Computed values

r2SCAN predicts that Al diffusion along the Σ19 (116)[1-10] symmetric tilt grain boundary in bcc Mo (remark: this method missed its lab check; may depend on the cell's width; a lower path may exist) has an Al_Mo–V_Mo pair migration barrier along [331̄] of 2.73 eV.